{"formula": "β-Ga2O3 (space group C2/m) doped with 6.3×10²⁰ cm⁻³ La substituting for 1.67% of the Ga", "case": "supercell with periodic neutral dopants, first shell 6 O, lattice vectors of the undoped host (r2SCAN)", "xc": "r2SCAN", "remark": "not checked against measurements", "mean stress-free linear lattice strain [%]": 0.398, "relaxed-cell strain along a [%]": 0.448, "εb, dopant-induced strain along b with the cell relaxed [%]": 0.527, "dopant-induced linear strain perpendicular to a and b, cell relaxed [%]": 0.221, "dopant lattice expansion coefficient β = (Δa/a)/N [Å³]": 6.28, "calculated ΔEg from dopant-induced strain only [eV]": -0.094}
{"formula": "Be-substituted AlP (F-43m, Al-site dopant fraction 6.25%, dopant concentration 1.5×10²¹ cm⁻³)", "case": "periodically doped with neutral impurities, r2SCAN cell parameters from before doping", "xc": "r2SCAN", "remark": "not checked against measurements", "mean stress-free linear lattice strain [%]": -0.500, "dopant lattice expansion coefficient β = (Δa/a)/N [Å³]": -3.29, "calculated ΔEg from dopant-induced strain only [eV]": -0.027}
{"formula": "F-43m InAs containing 5.6×10²⁰ cm⁻³ of Pb_In defects (3.12% of In sites)", "case": "ordered array of charge-neutral dopants, undoped lattice constants from r2SCAN+rVV10", "xc": "r2SCAN", "remark": "not checked against measurements", "mean stress-free linear lattice strain [%]": 0.249, "dopant lattice expansion coefficient β = (Δa/a)/N [Å³]": 4.48, "calculated ΔEg from dopant-induced strain only [eV]": -0.041}
{"formula": "cubic BN (F-43m) with Zn/(Zn+B) = 6.25% (5.3×10²¹ cm⁻³)", "case": "periodically doped with neutral impurities, r2SCAN cell parameters from before doping", "xc": "r2SCAN", "remark": "not checked against measurements", "mean stress-free linear lattice strain [%]": 1.704, "dopant lattice expansion coefficient β = (Δa/a)/N [Å³]": 3.20, "calculated ΔEg from dopant-induced strain only [eV]": -0.067}